Computed values

Within PBEsol, the band of the C-H stretch of CH2 bonded to two C (mixed with the symmetric C-H stretch of CH2 bonded to two C; one mode per cell) at the reacting site after the step O-H* + Ir(MeCp)(chd) → O-Ir(chd)* + MeCpH (chd = 1,3-cyclohexadiene) on SiO2(101) (α-cristobalite, 4.9 single silanols/nm²) (1.6 nm² per periodic cell) (remark: not checked against measurements; the product may have lower forms) is found to have an out-of-plane IR intensity per cell of 2.1 km/mol.